Q: What does GGA-PBEsol give for Ga2Al4AsP5 (No. 156)?
A: The transverse sound velocity v_t of the polycrystalline aggregate is 3.831 km/s and the Θ_D (elastic) is 461.7 K.

Q: What does GGA-PBEsol give for the Cr-Fe-Ni compound Cr2Fe5Ni (No. 139) (remark: doubtful)?
A: The transverse sound velocity v_t of the polycrystalline aggregate is 3.870 km/s and the Θ_D (elastic) is 579.7 K.

Q: What does GGA-PBEsol give for the Hf-Mn-Al compound Hf3Mn4Al (No. 166)?
A: The transverse sound velocity v_t of the polycrystalline aggregate is 2.540 km/s and the Θ_D (elastic) is 345.7 K.

Q: What does GGA-PBEsol give for the Fe-Co-Ni compound Fe9Co2Ni (No. 123)?
A: The transverse sound velocity v_t of the polycrystalline aggregate is 3.421 km/s and the Θ_D (elastic) is 510.9 K.

Q: What does r²SCAN give for Mn4CuC2As (No. 187)?
A: The transverse sound velocity v_t of the polycrystalline aggregate is 3.073 km/s and the Θ_D (elastic) is 455.6 K.

Q: What does GGA-PBEsol give for GaBN2 (No. 115)?
A: The transverse sound velocity v_t of the polycrystalline aggregate is 5.752 km/s and the Θ_D (elastic) is 933.8 K.

Task: estimate the PET-MAD-S 1.6 (machine-learned potential) result for In4TeS3 (C2/m) (Cm order with 50% unlike pairs).
Answer: transverse sound velocity v_t of the polycrystalline aggregate 1.772 km/s and Θ_D (elastic) 195.2 K

Q: What does PET-OMAD-S (machine-learned potential) give for calcium magnesium sulfide (CaMg2S3) (No. 15)?
A: The transverse sound velocity v_t of the polycrystalline aggregate is 4.124 km/s and the Θ_D (elastic) is 509.0 K.

Task: estimate the GGA-PBEsol result for iron nickel silicide (FeNiSi) (No. 194).
Answer: transverse sound velocity v_t of the polycrystalline aggregate 2.928 km/s and Θ_D (elastic) 445.7 K

Task: estimate the GGA-PBEsol result for molybdenum iridium oxide (Mo2IrO6) (No. 164) (remark: not the ground state).
Answer: transverse sound velocity v_t of the polycrystalline aggregate 3.291 km/s and Θ_D (elastic) 515.3 K

Task: estimate the PET-OMat-S (machine-learned potential) result for the Hf-Ta-Mn compound HfTaMn2 (No. 141).
Answer: transverse sound velocity v_t of the polycrystalline aggregate 2.323 km/s and Θ_D (elastic) 314.5 K

Q: What does PET-OMat-S (machine-learned potential) give for Ca3Ni7SiGe (No. 166) (R-3m atomic arrangement with 100% mixed pairs)?
A: The transverse sound velocity v_t of the polycrystalline aggregate is 2.932 km/s and the Θ_D (elastic) is 393.1 K.

Task: estimate the PET-MAD-S 1.6 (machine-learned potential) result for Cu2HgGeSe2Te2 (C2).
Answer: transverse sound velocity v_t of the polycrystalline aggregate 1.790 km/s and Θ_D (elastic) 201.8 K

Q: What does MACE-MPA-0 (machine-learned potential) give for Sc2Ti2BiSb (Cmcm)?
A: The transverse sound velocity v_t of the polycrystalline aggregate is 2.457 km/s and the Θ_D (elastic) is 292.9 K.

Task: estimate the EAM (force field) result for the Co-Ag-Cu compound Co2AgCu (No. 8).
Answer: transverse sound velocity v_t of the polycrystalline aggregate 2.113 km/s and Θ_D (elastic) 300.4 K

Task: estimate the DFT-LDA result for the Sc-Ag-Al-Sn compound ScAgAlSn (No. 47).
Answer: transverse sound velocity v_t of the polycrystalline aggregate 2.698 km/s and Θ_D (elastic) 339.4 K